Calculated properties

formula & symmetry & system & method & result \\
\hline
NiFeO3 & R3 & at 600 K & r²SCAN+U & upper cut-off frequency enclosing 50% of the integrated spectral thermal conductivity κ(ω) for 100 nm grains 106 1/cm; upper cut-off frequency enclosing 90% of the integrated spectral thermal conductivity κ(ω) for 100 nm grains 226 1/cm \\
Ca$_{3}$FeRhO$_{6}$ & R-3c, #167 & at 300 K & r²SCAN+U & intragrain lattice thermal conductivity along a for a grain size of 100 nm 2.9 W/mK; single-grain lattice thermal conductivity κ$_{l}$ (b axis, 100 nm grain) 2.9 W/mK; κ$_{L}$ along c in a single 100 nm grain 5.2 W/mK \\